{"compound": "ZrCrSi₄C₆", "space_group": "#25", "system": "uniaxial [001] strain of -3%", "method": "r2SCAN+SOC", "mean density of states in a window of roughly ±0.4 eV centred on E_F [states/eV per atom]": 0.138, "maximum site-projected spin moment [μ_B]": 2.097, "maximum absolute local orbital moment [μ_B]": 0.013}
{"compound": "La₉Ni₂Sn₃", "space_group": "#164", "method": "DFT-PBEsol", "mean density of states in a window of roughly ±0.4 eV centred on E_F [states/eV per atom]": 1.002}
{"compound": "Au₈AgSn₂", "space_group": "#12", "method": "DFT-PBEsol", "mean density of states in a window of roughly ±0.4 eV centred on E_F [states/eV per atom]": 0.294}
{"compound": "In4Pd6SnPb", "space_group": "C2/m", "system": "+0.5% biaxial strain in the (100) plane", "method": "hybrid DFT (HSE06)", "mean density of states in a window of roughly ±0.4 eV centred on E_F [states/eV per atom]": 0.246}
{"compound": "ScTi3Bi2P2", "space_group": "P3m1", "system": "P3m1 order with 24% unlike pairs", "method": "r2SCAN+SOC", "remark": "doubtful: a label or description may not fit the structure that was computed", "mean density of states in a window of roughly ±0.4 eV centred on E_F [states/eV per atom]": 0.638}
{"compound": "Ru₂Si₃Ge", "space_group": "#224", "system": "using the Co₂Si₃Ge cell parameters", "method": "MS-PBEl", "mean density of states in a window of roughly ±0.4 eV centred on E_F [states/eV per atom]": 0.511}
{"compound": "In₅BNAs₅", "space_group": "#8", "method": "DFT-PBEsol", "mean density of states in a window of roughly ±0.4 eV centred on E_F [states/eV per atom]": 0.177}
{"compound": "4Hb-TaS₂", "space_group": "#194", "system": "biaxially strained by +0.5% in the (0001) plane", "method": "HSE06+D3(BJ)", "mean density of states in a window of roughly ±0.4 eV centred on E_F [states/eV per atom]": 0.415}
{"compound": "SrLaO4", "space_group": "C2/m", "system": "C2/m order with 64% unlike pairs", "method": "hybrid DFT (HSE06)", "mean density of states in a window of roughly ±0.4 eV centred on E_F [states/eV per atom]": 0.618}
{"compound": "Sc₆TeS₄", "space_group": "#12", "method": "DFT-PBEsol", "mean density of states in a window of roughly ±0.4 eV centred on E_F [states/eV per atom]": 0.573}
{"compound": "PdCu₃Au₃In₅", "space_group": "#156", "method": "DFT (LDA)", "mean density of states in a window of roughly ±0.4 eV centred on E_F [states/eV per atom]": 0.351}
{"compound": "ZrMn₆GaSi₅", "space_group": "#187", "method": "DFT (r2SCAN)", "mean density of states in a window of roughly ±0.4 eV centred on E_F [states/eV per atom]": 0.439, "degree of spin polarisation around E_F [%]": -2.65, "arithmetic mean of the Voigt and Reuss shear moduli [GPa]": 121.0, "Young's modulus (Voigt–Reuss–Hill average) [GPa]": 292.5, "C11 [GPa]": 331.8, "C12 [GPa]": 92.44}